With an independent-particle absorption spectrum (r²SCAN+rVV10, shifted to HSE06's gap), we obtain for NaCuS (Pnma) an optical anisotropy Δn (589 nm) of 0.270, an index of refraction n for 589 nm light of 2.70 and a theoretical optical absorption edge minus bandgap of 0.10 eV. Calculations on KAgO (I4/mmm) (carriers: holes) with full matrix elements in PBEsol, on HSE06's bands yield a full-matrix-element hole mobility of 2 cm2/V·s. Calculations on Li2MgSiO4 (lithium magnesium orthosilicate) (I-4) (temperature: 300, bands: hse06, doping: 20) with Boltzmann transport with scattering in proportion to the density of states (r²SCAN's bands fitted to HSE06's, without spin-orbit coupling) yield a Seebeck coefficient at room temperature and an electron concentration of 10²⁰ cm⁻³ with a scattering rate proportional to the density of states of -45 uV/K and a p-type Seebeck coefficient S (10²⁰ cm⁻³, 300 K, DOS-proportional scattering) of 378 uV/K. With r²SCAN, we obtain for K3VO4 (tripotassium vanadate) (I-42m) an energy separation to the next band at the valence band maximum of 0.17 eV, a smallest splitting between the lowest and next conduction bands near the conduction band minimum of 0.19 eV and a minimum splitting between the top two valence bands near the VBM of 0.00 eV. Calculations on MgScAl3SiN6 (P21) with HSE yield a theoretical smallest direct gap of 3.89 eV. Calculations on Li2GeI4 (Imma) with r²SCAN yield a V/N of 33.3 Å3/atom. Calculations on Cs2S3 (dicesium trisulfide) (Cmc21) with r²SCAN+rVV10 yield a theoretical band gap of 1.62 eV. With PBE, from the Fermi surface, we obtain for YGe2 (P6/mmm) an average unscreened plasma frequency of 5.81 eV. With r²SCAN+rVV10, we obtain for AgPO3 (silver(I) metaphosphate) (C2221) (no spin) a K_0 of 35 GPa. With r²SCAN, we obtain for CuAlTe2 (copper aluminum telluride) (I-42d) an electronic part of the relative permittivity (ε_el) of 8.59, a min. optical phonon freq. (Γ point) of 61 cm⁻¹ and a maximum zone-center phonon frequency with LO-TO splitting of 330 cm⁻¹. Calculations on Bi2UO6 (bismuth uranate) (P-3m1) with r²SCAN+rVV10 (remark: without LO-TO splitting) yield a highest Γ-point phonon frequency of 643 cm⁻¹. Calculations on Ag2PtBr6 (R-3) with r²SCAN+rVV10 yield a highest hole effective mass in any crystal direction of 5.33 m₀, an energy separation to the next band at the valence band maximum of 0.02 eV, a smallest splitting between the lowest and next conduction bands near the conduction band minimum of 0.18 eV, a minimum splitting between the top two valence bands near the VBM of 0.00 eV, a maximum electron or hole effective mass over all directions of 5.33 m₀ and a DOS effective mass (electron or hole, whichever is larger) of 7.95 m₀. Calculations on NaTcO3 (Pm-3m) (wavelength: 633, thickness: 20) with PBEsol, for the best-conducting or the mean polarisation yield a lowest plasmon resonance energy (max-conductivity or avg. polarization) of 2.17 eV. With r²SCAN+rVV10, we obtain for Na2CdSe2 (P-4m2) a V/N of 26.4 Å3/atom. Calculations on NaBiTi2O6 (NBT) (Pmm2) with r²SCAN yield a net magnetic moment μ of 0.00 μB per atom. Calculations on Ni4PdGaAs (P4/mmm) with isotropic Eliashberg theory in PBEsol yield a superconducting critical temperature T_c from the isotropic Eliashberg equations of 0.0 K. With r²SCAN, of the electrons alone, at long wavelengths, we obtain for SrPb(TeO3)2 (Pm) an optical refractive index of 2.111 and a birefringence Δn of 0.228. Calculations on Cs2ThO3 (C2/m) with DD-r²SCANH with spin-orbit coupling yield a theoretical band gap of 5.44 eV. With r²SCAN+rVV10, we obtain for TlBiSe2 (R-3m) a min. optical phonon freq. (Γ point) of 44 cm⁻¹ and a maximum zone-center phonon frequency with LO-TO splitting of 160 cm⁻¹. Calculations on Li3PO2S2 (Pca21) with r²SCAN yield a net magnetic moment μ of 0.00 μB per atom. With HSE, we obtain for Pb2ZrTiO6 (I4mm) a net magnetic moment μ of 0.00 μB per atom. Calculations on KMgSb (P4/nmm) with r²SCAN, of the electrons alone yield an optical refractive index of 2.562 and a birefringence Δn of 0.342. With r²SCAN, we obtain for Na4MgCr3O12 (I-4) a theoretical band gap of 2.36 eV. With r²SCAN, we obtain for BaNbO3F (Cmc21) a formation energy per atom of -3.37 eV per atom.